DFT results

wurtzite AlN with 8.33% Ca and 8.33% Si on the cation sublattice, (0001) film at +2% biaxial strain, one quasi-random Al40Ca4Si4N48 cell, uniform polarization reversal through the layered hexagonal structure by DFT (LDA) (remark: the same calculation in r2SCAN+rVV10 missed its lab check; real films switch at far lower fields) → intrinsic E_c from the steepest slope of the path (forward) 29.1 MV/cm, intrinsic coercive field from max. dE/dP along the path, backward switching 29.3 MV/cm
InGaZnO4 in the amorphous phase, O atom (bonded to 2 In and 2 Zn; 3.43 Å from the defect) at interstitial H (charge -1; as H on metal; nearest metals Ga at 1.6 Å, Zn at 1.8 Å, Ga at 2.9 Å, In at 3.0 Å and Ga at 3.2 Å) by DFT (r2SCAN) (remark: not checked against measurements; a learned potential made the glass; usually not the lowest form at this charge; without the cell's charged background, about 0.2 eV higher per unit of positive charge; with the core hole its sign may differ) → ΔE_B(O 1s, initial state) with respect to the pristine-film O average -0.23 eV, initial-state contribution to the O 1s binding energy shift, referenced to the same atom with no defect present 0.06 eV
adsorbate-free Mo (110) facet, N atom (bonded to 2 C and Ta, and to Mo of the surface; one of 3 alike) of intact adsorbed Ta(NMe2)5, coverage 0.89 per nm² by RPBE ΔSCF on r²SCAN+rVV10 geometries (remark: not checked against measurements; partly dissociated, with a bond stretched by over 18%; at best metastable, as a reacted form is lower) → core-level N 1s binding-energy shift (relative to N bonded to 2 C and Ta in gaseous Ta(NMe2)5, 1.45, 1.45 and 2.04 Å from its heavy neighbours, after adding the adsorbate-free surface's work function) 0.24 eV
an adatom of H on free-standing monolayer 1T-PtSe2 by hybrid DFT (HSE06) → stable charge state at midgap Fermi level 0.00 e, maximum stable charge state 1 e, minimum stable charge state -1 e